WMo2Te4Se2 (No. 156), hole-type charge carriers by HSE06 + SOC -> peak thermoelectric power factor per relaxation time at 300 K 4.7 ×10¹⁰ W/(m K² s), peak thermoelectric power factor per relaxation time at 600 K 9.1 ×10¹⁰ W/(m K² s), peak thermoelectric power factor per relaxation time at 900 K 20 ×10¹⁰ W/(m K² s)
Ba2CaPd3O6 (No. 69), conduction electrons by HSE06 + SOC -> peak thermoelectric power factor per relaxation time at 300 K 21 ×10¹⁰ W/(m K² s), peak thermoelectric power factor per relaxation time at 600 K 23 ×10¹⁰ W/(m K² s), peak thermoelectric power factor per relaxation time at 900 K 22 ×10¹⁰ W/(m K² s)
CaBi2Se4 (No. 166), hole-type charge carriers by r2SCAN + SOC (remark: The undoped crystal's own electrons and holes change the coefficient by 10 μV/K or more up to 10¹⁸ per cm³ at 600 K and up to 10¹⁹ at 900 K, and the second set's often at heavier doping and lower temperature too. Those values, of which some even have their sign reversed, hang on the gap, and on giving electrons and holes the same relaxation time. r2SCAN usually makes a gap too narrow. HSE06 gives these bands a gap of 0.58 eV) -> peak thermoelectric power factor per relaxation time at 600 K 6.9 ×10¹⁰ W/(m K² s), peak thermoelectric power factor per relaxation time at 900 K 13 ×10¹⁰ W/(m K² s)
Sr3P4O13 (No. 2), hole-type charge carriers by HSE06 + SOC (remark: The holes are so heavy that they may hop rather than move in bands, which the calculation assumes) -> peak thermoelectric power factor per relaxation time at 300 K 6.0 ×10¹⁰ W/(m K² s), peak thermoelectric power factor per relaxation time at 600 K 5.3 ×10¹⁰ W/(m K² s), peak thermoelectric power factor per relaxation time at 900 K 4.8 ×10¹⁰ W/(m K² s)
CdGa4As4Se (No. 160), hole-type charge carriers by r2SCAN + SOC (remark: The undoped crystal's own electrons and holes change the coefficient by 10 μV/K or more up to 10¹⁸ per cm³ at 900 K, and the second set's often at heavier doping and lower temperature too. Those values hang on the gap, and on giving electrons and holes the same relaxation time. r2SCAN usually makes a gap too narrow. HSE06 gives these bands a gap of 1.04 eV) -> peak thermoelectric power factor per relaxation time at 300 K 5.3 ×10¹⁰ W/(m K² s), peak thermoelectric power factor per relaxation time at 600 K 19 ×10¹⁰ W/(m K² s), peak thermoelectric power factor per relaxation time at 900 K 37 ×10¹⁰ W/(m K² s)
Ba3SrSi2O8 (No. 164), conduction electrons by HSE06 + SOC -> peak thermoelectric power factor per relaxation time at 300 K 12 ×10¹⁰ W/(m K² s), peak thermoelectric power factor per relaxation time at 600 K 33 ×10¹⁰ W/(m K² s), peak thermoelectric power factor per relaxation time at 900 K 54 ×10¹⁰ W/(m K² s)
CuIn2PSe2 (No. 119), hole-type charge carriers by HSE06 + SOC -> maximum PF/τ at 300 K with a Seebeck coefficient of at least 100 μV/K in magnitude 8.1 ×10¹⁰ W/(m K² s)
X2-Lu2SiO5 (No. 15), hole-type charge carriers by HSE06 + SOC -> peak thermoelectric power factor per relaxation time at 900 K 17 ×10¹⁰ W/(m K² s)